Simulation summary

Crystal & Space group & Functional & Heat of formation [eV/atom] \\
\hline
Cs2RbBiF6 & Fm-3m & PET-MAD-S 1.6 (machine-learned potential) & -2.9 \\